First-principles data

crystal  space group  theory  volume [Å³ per atom]
Y5Co2In2  P-1  r²SCAN  25
LaTaRu  P4/nmm  r²SCAN  23